Calculated properties

Q: What does r2SCAN give for an O atom (bonded to 1 In, 1 Ga and 1 Zn; 3.70 Å from the defect) at interstitial H (charge +1; as a hydroxyl; nearest metals Zn at 2.6 Å, In at 2.6 Å, Ga at 2.6 Å, In at 2.7 Å and Zn at 2.8 Å) in amorphous InGaZnO4 (remark: not checked against measurements; a learned potential made the glass; includes a lasting rearrangement of the glass; without the cell's charged background, about 0.2 eV higher per unit of positive charge; with the core hole its sign may differ)?
A: The O 1s binding energy shift in the initial-state approximation, relative to the O mean in the pristine film is -0.22 eV and the initial-state ΔBE(O 1s) vs. the same atom without the defect is 0.00 eV.